Ru$_7$W (No. 187), (10$\bar{1}$0) surface plane, terminated by 2 Ru, with 2 Ru and WRu beneath
functional: DFT (r2SCAN)
E$_{vac}$ − E$_F$: 4.7 eV

pyrite-type MgSe$_2$ (No. 205), bromine dopant on a selenium site, Δμ at the growth limit of lowest defect ΔH$_f$
functional: r2SCAN with HSE06 band edges
formation energy for E$_F$ in the middle of the band gap: 1.24 eV

Sr2MnTe2F2 (P-4m2), (110) surface, ending in Sr2Te2 over MnF2, from the bulk band edges
functional: hybrid DFT (HSE06)
electron affinity χ: 2.5 eV

Bi$_2$Te$_3$ (No. 12), tellurium-on-bismuth antisite defect, Wyckoff position 4i (0.23, 0, 0.69)
functional: DD-RSH-CAM
(+/0) donor level above the valence band: 0.41 eV
(+/0) donor level below the conduction band: 0.00 eV

SrLaGaO4 (I4mm), interstitial H
functional: hybrid DFT (HSE06)
(+/-) transition level above the valence band: 3.44 eV
(+/-) transition level below the conduction band: 1.35 eV

GeO$_6$ScTa (No. 102), neutral germanium vacancy defect, at the Ge-rich extreme
functional: DFT (r2SCAN)
change in net magnetic moment: 0.0 μB

MgSeTeZn (No. 160), fluorine dopant on a selenium site
functional: r2SCAN+rVV10 with HSE06 band edges
remark: further charges may be stable
(+/-) transition level above the valence band: 1.55 eV
(+/-) transition level below the conduction band: 0.99 eV

monoclinic HfO$_2$, lanthanum dopant on a hafnium site neighboring an aluminum dopant on a hafnium site
functional: hybrid DFT (HSE06)
total magnetic moment in charge state -2: 0 μB

Bi8Se9 (R-3m), neutral Se vacancy, site 6c at 0 0 0.06, Se-rich
functional: r2SCAN+rVV10
defect formation energy: 2.0 eV

CoFe$_7$ (No. 123), (100) surface plane, terminated by 4 Fe, with Fe$_3$Co beneath and, on the other side, Fe$_3$Co-terminated, with 4 Fe beneath
functional: DFT (r2SCAN)
average surface energy: 2.57 J/m²
average tensile surface stress (τ$_{11}$ + τ$_{22}$)/2: 1.8 N/m

Al$_{11}$Mn$_4$ (No. 2), single Al ↔ Mn site swap, charge: 0
functional: DFT (r2SCAN)
site-exchange energy for two neighboring atoms: 1.04 eV

CrLa$_2$N$_4$ (No. 62), (101) surface plane, terminated by 2 N, with La beneath
functional: DFT (r2SCAN)
outward relaxation of surface N atoms relative to the slab center: -0.18 Å

InGa3N4 (P-43m), Ga on In's site, in equilibrium with the phases into which the crystal would decompose
functional: r2SCAN with HSE06 band edges
remark: Its formation energy is below zero at every Fermi level, so either the crystal takes up this defect in bulk, or a competing phase that would limit it isn't listed
formation energy for E$_F$ in the middle of the band gap: -0.35 eV

rhombohedral Sb$_2$Te$_3$, zirconium dopant on an antimony site
functional: hybrid DFT (HSE06)
(+/0) donor level above the valence band: 0.45 eV
(+/0) donor level below the conduction band: 0.00 eV

In$_2$Li$_2$Se$_6$Si (No. 9), tin dopant on an indium site, 4a site at (0.02, 0.4, 0.31)
functional: r2SCAN+rVV10 with HSE06 band edges
zero-phonon line for hole capture in charge state 0: 1.57 eV
relaxation energy for hole capture in charge state 0: 0.57 eV
mean energy of the phonons coupled to hole capture by a centre of charge 0: 21 meV
lower bound on the HR factor for hole capture at charge 0: 27.8
classical activation energy for non-radiative capture of a hole by the defect with charge 0: 0.43 eV
peak emission energy E$_{em}$ for hole capture at charge 0 (if radiative): 1.00 eV

TaW$_3$ (No. 123), neutral tantalum vacancy defect, at the Ta-rich extreme
functional: DFT (r2SCAN)
defect formation energy without geometry optimisation: 5.32 eV
change in net magnetic moment: 0.0 μB

BKNa$_2$O$_3$ (No. 59), beryllium dopant on a boron site, Δμ at the growth limit of lowest defect ΔH$_f$
functional: r2SCAN with HSE06 band edges
remark: further charges may be stable
charge-state 0 formation energy (E$_F$ at the VB maximum): 0.04 eV
charge-state -1 formation energy (E$_F$ at the VB maximum): 2.41 eV

D019 Fe3Sn (P63/mmc), dilute Cu solute
functional: DFT (r2SCAN)
remark: it replaces Fe
heat of solution ΔH$_{sol}$ at the solubility limit: 0.25 eV
volume change: 0.2 Å³ per solute atom

monoclinic As$_2$Se$_3$, interstitial selenium
functional: r2SCAN+rVV10 with HSE06 band edges
(2+/0) transition level above the valence band: 0.38 eV
(2+/0) transition level below the conduction band: 1.63 eV
(0/2-) transition level above the valence band: 1.75 eV
(0/2-) transition level below the conduction band: 0.25 eV

Ga7AlO12 (P-1), Si on Ga's site, site 2i at 0.09 0.09 0.7, in the growth that favours it most
functional: r2SCAN with HSE06 band edges
formation energy for E$_F$ in the middle of the band gap: -0.96 eV

Li4SeO5 (C2/c), Mg on Li's site, site 8f at 0.2 0.34 0.15
functional: r2SCAN with HSE06 band edges
no. of unpaired electrons for defect charge +1: 0.00
no. of unpaired electrons for defect charge 0: 1
no. of unpaired electrons for defect charge -1: 0.00

BiS$_4$Ta (No. 12)
functional: r2SCAN+rVV10
monolayer strain on release from the crystal: 0.0 %
bulk layer spacing d: 5.75 Å
closest interlayer contact distance: 3.44 Å

PuSbTe (P4/nmm), (100) surface, ending in PuSbTe over PuSbTe
functional: r2SCAN+rVV10
average surface stress (f$_{xx}$ + f$_{yy}$)/2 (positive in tension): 0.4 N/m

B2 RhY, (100) surface plane, terminated by a half-occupied layer of Y, with Rh beneath
functional: DFT (r2SCAN)
E$_{vac}$ − E$_F$: 2.3 eV